Calculated properties

formula, space group, system, theory, remark, result
monoclinic Ir₆Ge (iridium germanide), #11, -, r2SCAN, -, magnetic moment 0.00 μB per atom
monoclinic La₂Ge₂VN₅, #9, ISPIN = 1, r2SCAN, -, theoretical density 5.78 g/cm^3; cohesive energy Ec 5.37 eV/atom
rhombohedral Ba₄TiIr₂O₁₂ (barium titanium iridium oxide), #166, -, PBE0, the magnetic order is undecided, maximum on-site magnetic moment 1.05 Bohr magnetons; Js 0.00 T; energy of the lowest non-ferromagnetic order relative to the ferromagnetic state -40 meV per magnetic atom
tetragonal V₄O₅ (vanadium oxide), #87, (211) face, r2SCAN, -, specific surface energy 1.77 J m-2
cubic MgHfF₆ (magnesium hafnium fluoride), #225, -, r2SCAN, -, ΔEf -4.00 eV/atom
BaSm2Mn2Sb4, I-42d, -, r2SCAN, 4f levels left out, calculated E_gap 0.24 eV
Hf3BN5, Pbam, -, r2SCAN, -, theoretical density 9.91 g/cm^3; decomposition energy ΔEd (compound minus competing phases) 80 meV atom⁻¹; cohesive energy Ec 7.15 eV/atom
BaCa2O3, C2/m, -, r2SCAN, -, calculated direct gap Eg^dir 2.93 eV
orthorhombic LiV₂O₄ (lithium vanadium oxide), #74, -, r2SCAN+U, -, calculated direct gap Eg^dir 0.63 eV
cubic Fe-Al compound Fe₇Al(321) slab, #229, -, r2SCAN, -, specific surface energy 2.57 J m-2
monoclinic GaAg₂BO₄, #7, -, r2SCAN, -, ΔEf -1.47 eV/atom
trigonal CaMnHf₂Se₆ (calcium manganese hafnium selenide), #162, -, r2SCAN, -, theoretical density 5.88 g/cm^3; decomposition energy ΔEd (compound minus competing phases) 45 meV atom⁻¹; cohesive energy Ec 4.86 eV/atom
orthorhombic SrSb₂Te₄, #63, -, r2SCAN, -, theoretical density 5.76 g/cm^3; decomposition energy ΔEd (compound minus competing phases) 84 meV atom⁻¹; cohesive energy Ec 2.87 eV/atom
monoclinic Cu₄O (copper oxide), #10, -, r2SCAN, -, magnetic moment 0.00 μB per atom
YPd4Au7, P-1, -, "PBEsol+DMFT at 600 K with a fixed double counting, paramagnetic", -, "Eg (DMFT, paramagnetic) 0.0 eV; effective mass enhancement from dynamical mean-field theory 1.01; electronic specific heat coefficient γ per formula unit from dynamical mean-field theory 8.7 mJ/(mol K²); largest DMFT instantaneous local moment m_inst along the spin quantisation axis 0.63 Bohr magnetons; maximum persistent local magnetic moment along one axis in the paramagnetic state (DMFT) 0.00 Bohr magnetons"
triclinic MoB₂O₆(100) slab, #1, -, r2SCAN, may be polar, specific surface energy 0.44 J m-2